formula  space group  case  method  remark  result
wurtzite gallium nitride  P63mc  chromium-on-gallium substitution (CrGa), charge -1, spin 2, about C3v symmetry, nucleus: Ga with 4 N at 1.91 to 1.96 Å, 3.19 Å from the atom with the most spin, mean of 3 alike  r2SCAN on HSE06 geometries  -  C_Q(⁶⁹Ga) -8.27 MHz; site spin magnetisation (Voronoi-cell integration) 0.005 electrons
zinc-blende indium phosphide  F-43m  silicon–magnesium complex (SiIn–MgIn), global-minimum configuration found for each charge state  r²SCAN  -  relaxation volume ΔV_rel of the 0 charge state -19.9 Å^3; min. slope of formation energy vs. (001) biaxial tensile strain across orientational variants of the defect, charge 0 68 meV/%; maximum dE_f/dε over defect orientations for biaxial tensile strain in the (001) plane, charge state 0 81 meV/%; strain derivative of the defect formation energy for uniaxial stress along [110] (tensile strain positive), charge state 0, minimum over defect orientations 31 meV/%; strain derivative of the defect formation energy for uniaxial stress along [110] (tensile strain positive), charge state 0, maximum over defect orientations 40 meV/%
Mg at the Σ11 (113)[1-10] STGB in bcc Mo  -  area per solute atom of 0.99 nm²  r²SCAN  not checked against measurements  segregation energy to the free surface, referenced to a substitutional solute in bulk Mo, most favourable site on either fracture surface (negative favours segregation) -1.95 eV
monoclinic HfO2(001) slab supported on non-crystalline SiO2  -  Si atom (bonded to 5 O at 1.66 to 1.80 Å; 2.6 Å from the defect's centre; 0.5 Å into the amorphous SiO2 from the interface) at an O vacancy (charge +2; 2.0 Å into the amorphous SiO2 from the interface) in a stack  HSE  one small model of the interface; atoms move off their sites  net charge on Si from ground-state IAO population analysis 1.72 e
β-Si3N4  P63/m  Hf on Si's site next to Si on N's site, charge 0, spin 1/2, on the N site with 3 Si at a mean 1.74 Å, about C1 symmetry, nucleus: Si with 3 N at 1.74 to 1.76 Å and 1 Si at 2.35 Å, 2.35 Å from the atom with the most spin  HSE  the isotropic part lacks core polarization  isotropic ²⁹Si hyperfine parameter A_iso 17.5 MHz; anisotropic ²⁹Si hyperfine constant b (A∥ = a + 2b) 1.47 MHz
clean α-Al2O3(1-102) surface  -  etch step COF2(g) → COF (on 1 Al and 1 O) + F (on 1 Al) (COF2 breaking its C-F bond), A_cell = 1.22 nm²  HSE06-D3(BJ)//r2SCAN+rVV10  not checked against measurements  ΔE_ads prior to reaction (< 0 when bound) -0.40 eV; reaction energy from separated reactants to product -2.52 eV
vanadium nitride  P-6m2  osmium diffusing by the vacancy mechanism, at a V lattice site with a paired V vacancy, rich limits bounded by the pure elements or by spontaneously forming vacancies, no competing compounds included  r²SCAN  this method missed its lab check; diffusion in real samples may be far faster  diffusion activation energy at the equilibrium vacancy concentration under V-rich conditions 6.95 eV; diffusion activation energy at the equilibrium vacancy concentration under N-rich conditions 4.24 eV
pre-reaction complex of the gas-phase ligand exchange HfH2I2 + SiH4 → HfH3I + SiH3I  -  singlet state  r2SCAN-D4//ωB97X-D3(BJ)  not checked against measurements  enthalpy relative to the separated reactants at 298 K -39.1 kJ/mol